Computed values

formula; symmetry; experiment; functional; remark; formation enthalpy [eV atom⁻¹]
thallium indium telluride TlInTe5; C2; -; r²SCAN+D3(BJ); doubtful: it includes the strain energy of another functional's geometry; -0.20
CsRbGe2Br6; Pm; -; PET-OMAD-S (machine-learned potential); -; -1.19
zinc tin nitride ZnSnN2; R-3m; -; DFT (PBE); doubtful: it includes the strain energy of another functional's geometry; 0.33
ruthenium cobalt vanadium silicide RuCoVSi6; I4mm; -; DFT (PBE); -; -0.30
tungsten vanadium nitride WVN2; C2/c; -; PET-OMat-S (machine-learned potential); -; -0.70
Zr3Sn3N8; R3; -; WC; doubtful: it includes the strain energy of another functional's geometry; -0.58
scandium aluminum oxide ScAl3O6; Cm; -; MACE-MPA-0+D3(BJ) (machine-learned potential); -; -3.12
BN; F-43m; formation enthalpy = -266.1 kJ/mol (cubic (c-BN), 298 K); PET-OMAD-S (machine-learned potential); doubtful: it includes the strain energy of another functional's geometry; -1.39
SnZnTe2; P-6m2; -; rev-vdW-DF2; -; -0.14
titanium niobium silicide TiNbSi2; Pmm2; -; DFT-LDA; doubtful: it includes the strain energy of another functional's geometry; -0.51
Sn2TiS5Se; P3m1; -; DFT-LDA; doubtful: it includes the strain energy of another functional's geometry; -0.75
PtAuSn2 intermetallic; P-3m1; -; r2SCAN meta-GGA; doubtful: it includes the strain energy of another functional's geometry; -0.37